the gas-phase dissociative ionization e⁻ + Zn(OH)(iPr-amd) → Zn(OH) + iPr-amd⁺ (rearranged) + 2 e⁻, iPr-amd: N,N'-diisopropylacetamidinato
functional: r2SCAN-D4//ωB97X-D3(BJ)
remark: not checked against measurements
thermochemical threshold energy at 0 K: 9.22 eV